First-principles data

| Formula | System | Theory | Remark | Result |
|---|---|---|---|---|
| sapphire (Al2O3) | Si_Al–V_Al center, charge -1, spin 1/2, about C1 symmetry, nucleus: Si with 6 O at 1.75 to 1.88 Å, part of the defect, 5.48 Å from the atom with the most spin | DFT-HSE06 | the isotropic part lacks core polarization | isotropic ²⁹Si hyperfine coupling a 0.20 MHz; axial ²⁹Si hyperfine coupling b (A∥ = a + 2b) -0.10 MHz |
| the reaction SiH3Cl* → SiH3* + Cl* on Si-terminated CoSi2(111) | - | optB88-vdW//rev-vdW-DF2 | the same calculation in rev-vdW-DF2 missed its lab check | activation barrier from the adsorbed reactant 0.83 eV; energy of the transition state relative to the gas-phase reactant 0.47 eV |